Within r²SCAN+D3(BJ), AlGa₂In₃P₆ [C2] is found to have a V/N of 22.6 Å³ per atom.
AlRbSiO₄ [P6₃] was studied in PBE, where its V/N equals 15.7 Å³ per atom.